First-principles data

Task: estimate the LAK on r²SCAN geometries result for α-Ga2O3:Mo (R-3c) with Mo_Ga on 3.12% of Ga sites, 1.3×10²¹ cm⁻³ (without spin-orbit coupling, periodic arrangement of neutral dopant atoms, undoped bulk r2SCAN cell dimensions) (remark: not checked against measurements).
Answer: percentage contribution of molybdenum to the conduction band minimum (CBM) 0.5 % and conduction band edge spin splitting (minority minus majority) 0.025 eV